Computed values

An indium-on-phosphorus antisite defect (In(P)) in zinc blende indium phosphide (F-43m) (charge -1, spin 1/2, about Cs symmetry, nucleus: In with 3 P at 2.54 to 2.56 Å and 1 In at 2.79 Å, 2.79 Å from the atom with the most spin) was studied in hybrid DFT (HSE06) (remark: the isotropic part lacks core polarization), where its isotropic part of the ¹¹⁵In hyperfine interaction equals 997 MHz and its anisotropic ¹¹⁵In hyperfine interaction constant b (A∥ = a + 2b) equals 110 MHz. Within hybrid DFT (HSE06), Ca on Ga's site next to In on Ga's site in wurtzite GaN (P63mc) (charge 0, spin 1/2, about C1 symmetry, nucleus: In with 4 N at 2.07 to 2.12 Å, part of the defect, 4.89 Å from the atom with the most spin) (remark: the isotropic part lacks core polarization) is found to have an isotropic part of the ¹¹⁵In hyperfine interaction of -1.53 MHz and an anisotropic ¹¹⁵In hyperfine interaction constant b (A∥ = a + 2b) of 0.12 MHz. Within hybrid DFT (HSE06), palladium on the indium site (Pd(In)) in bixbyite indium oxide (Ia-3) (charge 0, spin 1/2, on the In site with 6 O at a mean 2.18 Å, about Ci symmetry, nucleus: In with 6 O at 2.14 to 2.24 Å, 3.35 Å from the atom with the most spin, mean of 2 alike, the higher in axial coupling's size of 2 such) (remark: rough, as it's sensitive to the k-mesh; the isotropic part lacks core polarization) is found to have an isotropic part of the ¹¹⁵In hyperfine interaction of -31.9 MHz and an anisotropic ¹¹⁵In hyperfine interaction constant b (A∥ = a + 2b) of 1.02 MHz. A lithium–lithium defect pair (Li(Zn)–Li(Zn)) in IGZO (P2/m) (Ga and Zn ordered in rows, charge -1, spin 1/2, about Cs symmetry, nucleus: In with 6 O at 2.14 to 2.26 Å, 3.06 Å from the atom with the most spin) was studied in r2SCAN on HSE06 geometries (remark: the isotropic part lacks core polarization), where its isotropic part of the ¹¹⁵In hyperfine interaction equals -14.7 MHz and its anisotropic ¹¹⁵In hyperfine interaction constant b (A∥ = a + 2b) equals -0.58 MHz.